DFT results

Task: estimate the WC result for orthorhombic VWIrAu intermetallic [No. 47].
Answer: D(E) averaged from about 0.2 eV below to about 0.2 eV above E$_{F}$ 0.701 states/eV per atom and average v$_{F}$ 3.821 10⁵ m/s

Task: estimate the DFT (LDA) result for tetragonal Ni$_{4}$CuAl$_{3}$ intermetallic [No. 123].
Answer: D(E) averaged from about 0.2 eV below to about 0.2 eV above E$_{F}$ 0.458 states/eV per atom

Q: What does r²SCAN+rVV10 give for monoclinic Ti$_{2}$Al$_{5}$ intermetallic [No. 12]?
A: The D(E) averaged from about 0.2 eV below to about 0.2 eV above E$_{F}$ is 0.582 states/eV per atom.

Task: estimate the DFT-HSE06 result for orthorhombic Mg$_{3}$ZnCd intermetallic [No. 44] (1.5 GPa).
Answer: D(E) averaged from about 0.2 eV below to about 0.2 eV above E$_{F}$ 0.257 states/eV per atom

Task: estimate the AM05 result for tetragonal MoPd$_{6}$Zn intermetallic [No. 123].
Answer: D(E) averaged from about 0.2 eV below to about 0.2 eV above E$_{F}$ 0.540 states/eV per atom

Q: What does DFT-HSE06 give for SnSi2CGe2 [Imm2]?
A: The D(E) averaged from about 0.2 eV below to about 0.2 eV above E$_{F}$ is 0.093 states/eV per atom.

Q: What does PBEsol+SOC give for cubic Si$_{4}$GeSn$_{3}$ [No. 215]?
A: The D(E) averaged from about 0.2 eV below to about 0.2 eV above E$_{F}$ is 0.025 states/eV per atom.

Task: estimate the DFT-r2SCAN result for orthorhombic In$_{2}$Al$_{2}$N$_{3}$P [No. 25].
Answer: D(E) averaged from about 0.2 eV below to about 0.2 eV above E$_{F}$ 0.062 states/eV per atom

Q: What does WC give for hexagonal Au$_{3}$Ag intermetallic [No. 187]?
A: The D(E) averaged from about 0.2 eV below to about 0.2 eV above E$_{F}$ is 0.293 states/eV per atom and the average v$_{F}$ is 12.46 10⁵ m/s.

Q: What does DFT-PBEsol give for Ta2Se3 [P21/m] (+2.4% biaxial strain in the (100) plane)?
A: The D(E) averaged from about 0.2 eV below to about 0.2 eV above E$_{F}$ is 0.443 states/eV per atom, the elastic strain energy is 12.23 meV atom⁻¹ and the average of the two in-plane principal stresses (tension taken as positive) is 3.922 GPa.

Q: What does DFT-r2SCAN give for tetragonal HfV$_{2}$N (hafnium vanadium nitride) [No. 129]?
A: The D(E) averaged from about 0.2 eV below to about 0.2 eV above E$_{F}$ is 0.826 states/eV per atom.

Q: What does revTPSS give for 2H-NbS2 [P63/mmc] (+2% uniaxial strain along [11-20])?
A: The D(E) averaged from about 0.2 eV below to about 0.2 eV above E$_{F}$ is 0.916 states/eV per atom.

Task: estimate the DFT-r2SCAN result for hexagonal SrPdCu$_{4}$ intermetallic [No. 187].
Answer: D(E) averaged from about 0.2 eV below to about 0.2 eV above E$_{F}$ 0.281 states/eV per atom

Q: What does optB88-vdW give for orthorhombic SrYGa$_{2}$ intermetallic [No. 38] (same cell size and shape as SrCaGa$_{2}$)?
A: The D(E) averaged from about 0.2 eV below to about 0.2 eV above E$_{F}$ is 0.786 states/eV per atom and the average v$_{F}$ is 3.071 10⁵ m/s.

Task: estimate the DFT-HSE06 result for hexagonal HfZrAsP [No. 187].
Answer: D(E) averaged from about 0.2 eV below to about 0.2 eV above E$_{F}$ 0.197 states/eV per atom

Q: What does DFT-r2SCAN give for Y4Ga2Al [R-3m] (on the lattice of Ca4Ga2Al)?
A: The D(E) averaged from about 0.2 eV below to about 0.2 eV above E$_{F}$ is 0.893 states/eV per atom.

Task: estimate the HSE03 result for orthorhombic NbIrAgPt intermetallic [No. 47].
Answer: D(E) averaged from about 0.2 eV below to about 0.2 eV above E$_{F}$ 0.827 states/eV per atom and average v$_{F}$ 3.520 10⁵ m/s

Task: estimate the DFT-PBEsol result for Ni2AgAu [P2/m].
Answer: D(E) averaged from about 0.2 eV below to about 0.2 eV above E$_{F}$ 1.146 states/eV per atom, average v$_{F}$ 2.665 10⁵ m/s, spin polarization P close to the Fermi level -61.22 %, G$_{VRH}$ 60.57 GPa, Hill-averaged Young's modulus 163.1 GPa and highest spin magnetic moment among all atomic sites 0.410 μB

Task: estimate the DFT-PBEsol result for rhombohedral Mg$_{2}$Pb$_{3}$ intermetallic [No. 166] ([0001], [11$\bar{2}$0] shear strain component = +3.6%) (remark: doubtful).
Answer: D(E) averaged from about 0.2 eV below to about 0.2 eV above E$_{F}$ 0.490 states/eV per atom

Q: What does HSEsol+SOC give for BaLaTe2 [R-3m] (+1% biaxial strain in the (0001) plane)?
A: The D(E) averaged from about 0.2 eV below to about 0.2 eV above E$_{F}$ is 0.414 states/eV per atom, the average v$_{F}$ is 6.213 10⁵ m/s, the elastic strain energy is 1.399 meV atom⁻¹ and the average of the two in-plane principal stresses (tension taken as positive) is 0.564 GPa.

Q: What does DFT-PBEsol give for MgIr2Ga [P4/mmm] (+1.5% biaxial strain in the (100) plane)?
A: The D(E) averaged from about 0.2 eV below to about 0.2 eV above E$_{F}$ is 0.308 states/eV per atom, the average v$_{F}$ is 8.012 10⁵ m/s, the elastic strain energy is 7.091 meV atom⁻¹ and the average of the two in-plane principal stresses (tension taken as positive) is 5.311 GPa.

Task: estimate the GAM result for Cr7Ge [Pm-3] (+1% biaxial strain in the (001) plane).
Answer: D(E) averaged from about 0.2 eV below to about 0.2 eV above E$_{F}$ 0.959 states/eV per atom, elastic strain energy 3.135 meV atom⁻¹ and average of the two in-plane principal stresses (tension taken as positive) 5.446 GPa

Q: What does HSE12s give for orthorhombic VTa$_{2}$NbC$_{4}$ (vanadium tantalum niobium carbide) [No. 65]?
A: The D(E) averaged from about 0.2 eV below to about 0.2 eV above E$_{F}$ is 0.322 states/eV per atom.

Q: What does TPSS give for hcp Ru?
A: The D(E) averaged from about 0.2 eV below to about 0.2 eV above E$_{F}$ is 0.817 states/eV per atom and the average v$_{F}$ is 6.431 10⁵ m/s.

Q: What does mBEEF give for tetragonal CaCu$_{3}$Si (calcium copper silicide) [No. 107] (same cell size and shape as CaPt$_{3}$Si)?
A: The D(E) averaged from about 0.2 eV below to about 0.2 eV above E$_{F}$ is 0.454 states/eV per atom.

Task: estimate the SOGGA11 result for D022 VPt3 [I4/mmm] (+1.5% uniaxial strain along [110]).
Answer: D(E) averaged from about 0.2 eV below to about 0.2 eV above E$_{F}$ 0.992 states/eV per atom, average v$_{F}$ 2.830 10⁵ m/s, highest spin magnetic moment among all atomic sites 0.000 μB, elastic strain energy 3.120 meV atom⁻¹ and uniaxial normal stress (compression negative) 4.641 GPa
Measurements on unstrained VPt3 (phase not stated) find an ordered moment of 1 μB (for V, 1.7 K, atomically ordered).

Task: estimate the r²SCAN+rVV10 result for Ir2NiCuAl4 [Cmmm].
Answer: D(E) averaged from about 0.2 eV below to about 0.2 eV above E$_{F}$ 0.270 states/eV per atom

Task: estimate the r²SCAN+rVV10 result for α-Sn (biaxial ε$_{∥}$ = -2.4%, (001) plane).
Answer: D(E) averaged from about 0.2 eV below to about 0.2 eV above E$_{F}$ 0.028 states/eV per atom, elastic strain energy 9.631 meV atom⁻¹ and average of the two in-plane principal stresses (tension taken as positive) -1.833 GPa

Q: What does SCAN give for tetragonal ScTi$_{2}$InC (scandium titanium indium carbide) [No. 123]?
A: The D(E) averaged from about 0.2 eV below to about 0.2 eV above E$_{F}$ is 0.646 states/eV per atom.

Task: estimate the optB86b-vdW result for cubic Pd$_{7}$Cd intermetallic [No. 225].
Answer: D(E) averaged from about 0.2 eV below to about 0.2 eV above E$_{F}$ 1.470 states/eV per atom

Task: estimate the r²SCAN+SOC result for orthorhombic TaNb$_{3}$Mo$_{4}$ intermetallic [No. 47] (remark: doubtful).
Answer: D(E) averaged from about 0.2 eV below to about 0.2 eV above E$_{F}$ 0.591 states/eV per atom

Q: What does DFT-PBEsol give for Ba2AgCu [R3m] (-3% biaxial strain in the (11-20) plane, other dimensions held)?
A: The D(E) averaged from about 0.2 eV below to about 0.2 eV above E$_{F}$ is 0.658 states/eV per atom, the average v$_{F}$ is 3.828 10⁵ m/s, the elastic strain energy is 9.037 meV atom⁻¹ and the average of the two in-plane principal stresses (tension taken as positive) is -1.395 GPa.